Simulation summary

optB88-vdW run on La5Sb3Br in P63/mcm, neutral Sb-on-Br antisite, 36-atom host supercell finished: density of states within about 0.4 eV of the Fermi level = 0.732 states/eV per atom
HSE run on La2Au3ZnGa4 in P-4m2, neutral Ga vacancy (site 3 of 3), 30-atom cell finished: density of states within about 0.4 eV of the Fermi level = 0.419 states/eV per atom